Computed values

clean Si(100)-p(2×2) buckled-dimer surface after addition of 13.5 F atoms per nm², recoil ejection of SiF3 from the surface, COM kick to SiF₃ along the outward normal, E_recoil = 4.865 eV, 1 Si-Si bond to slab, group's Si at depth 1.24 Å from topmost atom, A_cell = 1.18 nm², T = 0 K, one run
functional: r2SCAN molecular dynamics
rise of the SiF3 (at 264.44 fs): 3.52 Å